Simulation summary

r2SCAN+rVV10 run on Si(111):H with one H per top Si, etch step (*Si)GeH3 + HCl(g) → *SiH + GeH3Cl(g) (HCl breaking the last Ge-Si back bond), cell area 1.15 nm² finished: germanium-chlorine distance in the transition-state geometry, for the bond that forms = 2.84 Å, silicon-hydrogen distance in the transition-state geometry, for the bond that forms = 1.70 Å, Cl-H separation at the saddle point (bond broken in the reaction) = 1.98 Å, Ge-Si separation at the saddle point (bond broken in the reaction) = 2.76 Å, lower bound on the imaginary-mode wavenumber of the transition state = 416 cm⁻¹
PBEsol run on W (#229), impurity-diffusion jump of one rhenium atom into a neighboring tungsten vacancy, migration path of 2.74 Å, initial-to-final site vector (0.5, 0.5, 0.5) in crystal coordinates (remark: not checked against measurements) finished: forward hop barrier = 1.80 eV
scalar-relativistic r2SCAN run on neutral Y atom interacting with a neutral Cs atom in vacuum, projectile: Cs, target: Y at rest, energy: lab frame, scattering: classical, potential: repulsive part, state: lowest found (remark: not checked against measurements) finished: nuclear stopping cross section at 249 eV = 727 eV Å², nuclear stopping cross section at 748 eV = 1320 eV Å², nuclear stopping cross section at 2495 eV = 2310 eV Å², nuclear stopping cross section at 7485 eV = 3680 eV Å²
PBEsol ΔSCF on r2SCAN+rVV10 geometries run on Ru(0001) with a quarter monolayer of atomic oxygen adsorbed at hcp hollows in a (2×2) arrangement, Cl atom (in Cl3Ti; bonded to Ti) of the adsorbed product of the step TiCl4 → TiCl3* + Cl*, coverage 0.99 × 10¹⁴ cm⁻² (remark: its lab check passed, but had no case like this; the product may have lower forms) finished: binding energy of the Cl 2p3/2 photoemission line (zero at the Fermi level, calibrated using one measured line) = 198.13 eV
scalar-relativistic LDA run on neutral Sc atom interacting with a neutral W atom in vacuum, energies in the center-of-mass system, classical scattering by the repulsive branch of the lowest state identified (remark: not checked against measurements) finished: momentum-transfer cross section at 100 eV = 3.98 Å², momentum-transfer cross section at 300 eV = 2.58 Å², momentum-transfer cross section at 1000 eV = 1.46 Å², momentum-transfer cross section at 3000 eV = 0.777 Å²
PBE0-D3(BJ)//ωB97X-D3(BJ) run on the gas-phase dissociation SiCl2(CO) → SiCl(CO) + Cl (remark: not checked against measurements) finished: 0 K bond dissociation energy = 3.57 eV
PBEsol + dilute-defect thermodynamics run on Ni3 Si1 (#221), Si_Ni antisite paired with an Ni interstitial, minimum-energy arrangement from the configurations searched (remark: not checked against measurements; uses lower magnetic states in which it wasn't relaxed) finished: apparent defect formation energy at 300 °C, stoichiometric composition = 4.24 eV, apparent activation energy of defect formation at 300 °C for a 0.2 at.% Ni excess = 5.13 eV, apparent activation energy of defect formation at 300 °C for a 0.2 at.% Si excess = 3.36 eV
r2SCAN with HSE06 band edges run on CuAu-ordered Ga0.5Al0.5As (#115), Ir_Al defect, alloy with an ordered atomic arrangement (remark: a lower state may be missing) finished: zero-phonon line energy E_ZPL for capture of an electron by the defect with charge +1 = 1.08 eV, relaxation energy for electron capture in charge state +1 = 0.21 eV, mean energy of the phonons coupled to electron capture by a center of charge +1 = 22 meV, lower bound on the Huang–Rhys factor S for electron capture in charge state +1 = 9.8, classical barrier for nonradiative electron capture in the +1 charge state = 0.89 eV, emission linewidth at room temperature for electron capture by the +1 charge state = 0.25 eV
ωB97X-D3(BJ) run on gaseous Si2Br6⁻, doublet, anion of: hexabromodisilane finished: zero-point energy EZP = 0.218 eV, harmonic wavenumber of the lowest-frequency vibration = 8 cm⁻¹, highest ν_harm = 498 cm⁻¹
transition-state theory with Eckart tunneling on ωB97M-V//ωB97X-D3(BJ) run on metathesis reaction MoCl5 + SiH(CH3)3 → MoHCl4 + SiCl(CH3)3 in the gas phase (remark: not checked against measurements) finished: log₁₀ reaction probability per collision (100 °C, high-pressure limit) = -7.7, log₁₀ reaction probability per collision (200 °C, high-pressure limit) = -7.3, log₁₀ reaction probability per collision (300 °C, high-pressure limit) = -7.0, log₁₀ reaction probability per collision (400 °C, high-pressure limit) = -6.8
LAK on r2SCAN geometries run on Ga2O3 in the amorphous phase, O atom (bonded to 3 Ga at 1.81 to 2.04 Å), defect-free quenched configuration #2 (remark: such values missed their lab check; a learned potential made the glass) finished: oxygen-17 quadrupolar coupling C_Q = 4.61 MHz
r2SCAN+rVV10 run on AlMe2Cl adsorbed on bare θ-TaN(0001), ending in Ta, coverage 1.12 per nm², reacted: split into AlC2H4 (on Ta), 2 × H (on Ta) and Cl (on Ta), 1 Al-Cl and 2 C-H bonds opened (remark: this method missed its lab check; counts from the monomer, though the vapour can be largely dimers; the surface is metastable, as it has a lower form; other products may be lower) finished: ΔE_ads, reactive, from the gas phase (exothermic < 0) = -5.57 eV
harmonic transition-state theory on r2SCAN+rVV10//rev-vdW-DF2 run on elementary step NiCl2* + SiCl3* → NiCl* + SiCl4* on Ni/Si-terminated NiSi(111) (remark: the same calculation in rev-vdW-DF2 missed its lab check on barriers; a lower minimum lies just before the saddle; further bonds break past the saddle) finished: log₁₀(k1/s⁻¹), forward step, per site with θ = 1 for each adsorbed reactant, T = 200 °C = 3.6, log₁₀(k1/s⁻¹), forward step, per site with θ = 1 for each adsorbed reactant, T = 300 °C = 5.4, log₁₀(k1/s⁻¹), forward step, per site with θ = 1 for each adsorbed reactant, T = 400 °C = 6.6
ωB97M-V//ωB97X-D3(BJ) run on gaseous ZrMe3, name: trimethylzirconium (remark: not checked against measurements) finished: vertical IP = 6.48 eV, adiabatic IE = 6.28 eV, vertical EA = 0.31 eV, EA (adiabatic) = 0.45 eV, anion vertical detachment energy = 0.45 eV
r2SCAN+rVV10 run on single Au atom on free-standing monolayer 1H-WSe2 with one Se of the top layer substituted by O, relaxed adsorption geometry, approach from above, periodic sheet of 81 atoms finished: absolute HOMO level on the vacuum scale, atom side = -5.11 eV, bottom empty electronic level, measured from the vacuum level on the side where the atom sits = -4.46 eV
PBEsol + Boltzmann transport with a constant mean free path run on AuCu3-type YIn3 (Pm-3m), r2SCAN structure (remark: the same calculation in r2SCAN missed its lab check) finished: ordinary RH at 295 K (low-field limit, negative if electron-like) = -0.209 ×10⁻¹⁰ m³/C
RPBE run on epsilon-Ti2N (#136) (remark: not checked against measurements) finished: electron-phonon coupling strength λ = 0.336, λtr along the a axis = 0.362, transport EPC constant λtr (c axis) = 0.343, ω_log = 31.7 meV
r2SCAN+rVV10 run on clean GaN(0001)-2×2 with Ga adatoms, band of the symmetric stretch of H bonded to two Ga (mixed with the antisymmetric stretch of H bonded to two Ga; one mode per cell) at the reacting site after the step H2O(g) → OH* + H* (at an adatom and the nearest rest atom (bare Ga and bare Ga)), simulation cell of 1.0 nm² (remark: not checked against measurements; the product may have lower forms) finished: infrared intensity per cell for polarization perpendicular to the surface = 0.9 km/mol
PBE0-D3(BJ)//ωB97X-D3(BJ) run on the gas-phase dissociative ionization e⁻ + AuI → Au⁺ + I + 2 e⁻ (remark: not checked against measurements; includes a large, rough spin-orbit shift) finished: thermochemical threshold at 0 K = 11.62 eV
r2SCAN+rVV10 run on Ba2HfO4 (Ruddlesden-Popper), coherently strained (001) film, biaxial ε∥ = -2%, I4/mmm symmetry (remark: not checked against measurements) finished: relative contribution of O orbitals to the VB edge = 0.93, relative contribution of Ba orbitals to the VB edge = 0.05, fractional contribution of barium to the conduction band edge = 0.93, fractional contribution of oxygen to the conduction band edge = 0.07
r2SCAN with semicore states run on a-In–Ga–Zn–O with cation ratio In:Ga:Zn = 3:1:1, Zn atom (bonded to 4 O at 1.99 to 2.08 Å), defect-free quenched configuration #4 (remark: such values missed their lab check; a learned potential made the glass) finished: C_Q(⁶⁷Zn) = 11.5 MHz
r2SCAN run on interstitial C at the asymmetric 40.5° grain boundary (5 -14 3)/(-5 -13 6) (Σ23) in bcc Mo, site ranked 34 of 82 from the most stable by a learned potential, 0.66 solute atoms per nm² (remark: not checked against measurements) finished: binding energy relative to the solute's most stable bulk Mo site, negative when bound = -1.49 eV
scalar-relativistic LDA run on neutral Cl atom interacting with a neutral K atom in vacuum, most stable electronic state found, E = 0 for the dissociated atoms (remark: not checked against measurements) finished: pair potential V(r) at r = 1.6 Å = 7.173 eV, pair potential V(r) at r = 1.8 Å = 0.970 eV, pair potential V(r) at r = 2 Å = -2.333 eV, pair potential V(r) at r = 2.2 Å = -3.930 eV
r2SCAN run on ferroelectric LiNbO3, Cr_i defect (remark: the guest may have taken a host atom's site) finished: shortest Cr–O separation, defect charge +6 = 1.69 Å, shortest Cr–O separation, defect charge +5 = 1.69 Å, shortest Cr–O separation, defect charge +4 = 1.81 Å, shortest Cr–O separation, defect charge +3 = 1.98 Å
ωB97M-V//ωB97X-D3(BJ) run on gas-phase reaction MoBr2⁻ → MoBr⁻ + Br (remark: not checked against measurements) finished: dissociation energy at 0 K = 4.57 eV
RPBE//rev-vdW-DF2 run on surface reaction BCl(ads) → B(ads) + Cl(ads) on Ni(111) (remark: not checked against measurements) finished: surface reaction energy ΔE, each adsorbate in its own cell = 0.83 eV
DD-PBE0 run on interstitial O in amorphous In-Ga-Zn oxide (In:Ga:Zn = 3:2:1), at a site where it rests at charge 0 as a peroxide ion, with O bonded to Ga at 1.97 Å, Ga at 2.02 Å, Zn at 2.15 Å, and O bonded to In at 2.18 Å, Zn at 2.24 Å (remark: a learned potential made the glass; not checked against measurements, and a related check on crystals missed; a single hole may be bound too weakly; one site in one model) finished: (-1/0) defect level below the bottom of the conduction band = 0.50 eV, (-2/-1) defect level below the bottom of the conduction band = 1.63 eV, acceptor ionization energy (-1/0) = 2.74 eV, (-2/-1) defect level above the top of the valence band = 1.61 eV
ωB97M-V//ωB97X-D3(BJ) run on gas-phase ion-pair formation e⁻ + c-C4HF7 → c-C4F7⁺ + H⁻ + e⁻, parent molecule: heptafluorocyclobutane (remark: not checked against measurements) finished: thermochemical threshold at 0 K = 13.50 eV
ωB97X-D3(BJ) run on gaseous SnMe3(O2CH)⁻, doublet, rearranged, anion of: (formato)trimethyltin finished: zero-point energy EZP = 3.488 eV
RPBE run on Mo3Si (Pm-3n), off-center N on Si's site (remark: not checked against measurements) finished: relative formation energy of N (most stable site = 0) under extreme Mo-rich conditions, at which a native defect forms at no energy cost = 0.00 eV, relative formation energy of N (most stable site = 0) under extreme Si-rich conditions, at which a native defect forms at no energy cost = 2.63 eV, formation energy relative to the most stable N site, at the midpoint of the chemical potential range = 1.20 eV
rev-vdW-DF2 run on the reaction Rh(C2H4)2Cp(g) + 5/4 CH3CH2OH(g) → Rh(s) + 5/4 CH2CO(g) + 9/2 C2H4(g) (remark: this method missed its lab check, putting depositions too far uphill) finished: ZPE-uncorrected reaction energy (electronic energies only) = 2.94 eV, reaction free energy ΔG(T = 200 °C, pi = 1 bar for each gas) = -0.16 eV, reaction free energy ΔG(T = 300 °C, pi = 1 bar for each gas) = -0.73 eV, reaction free energy ΔG(T = 400 °C, pi = 1 bar for each gas) = -1.30 eV
r2SCAN-D4/SMD//B3LYP-D4 with 12 explicit outer waters run on reaction [Zr(OH)3(H2O)3]⁺(aq) ⇌ [Zr(OH)4(H2O)2](aq) + H⁺(aq) (remark: the same calculation in ωB97M-V/SMD missed its lab check; the method's mean absolute error on like measurements is 2.6 log units) finished: acid dissociation constant (pKa) at 25 °C = 4.2